- Ge-substituted β-Ga2O3 (C2/m, Ge on Ga sites, Ge/(Ge+Ga) = 4.17 at.%, 1.6×10²¹ cm⁻³), periodic array of neutral dopants, site beside 4 O, at the undoped r2SCAN lattice, a competing form, moved to the site beside 6 O, site symmetry m: DFT (r2SCAN) (remark: not checked against measurements) energy relative to the preferred form with site symmetry m 0.09 eV, mean nearest-neighbour distance of germanium 1.933 angstrom, shortest distance from Ge to an atom in its first coordination shell 1.885 angstrom, length of the longest bond between germanium and its nearest neighbours 1.993 angstrom, off-site displacement of the germanium atom 0.02 angstrom
- 4H-SiC (P63mc) with N on 6.25% of the Si sites (3.0×10²¹ cm⁻³), periodic array of neutral dopants, site beside 4 C (quasi-cubic), at the undoped r2SCAN lattice, lowest competing form, moved to the site beside 4 C (hexagonal), site symmetry m: DFT (r2SCAN) (remark: not checked against measurements) energy relative to the preferred form with site symmetry m 0.13 eV, mean nearest-neighbour distance of nitrogen 1.818 angstrom, shortest distance from N to an atom in its first coordination shell 1.592 angstrom, length of the longest bond between nitrogen and its nearest neighbours 2.461 angstrom, off-site displacement of the nitrogen atom 0.29 angstrom, magnetic moment per dopant atom 0.91 Bohr magnetons